SiC [Pbca]
functional: a calculation of effective masses (r2SCAN on HSE06's structure, without spin-orbit coupling)
VB1–VB2 splitting at the VBM: 0.22 eV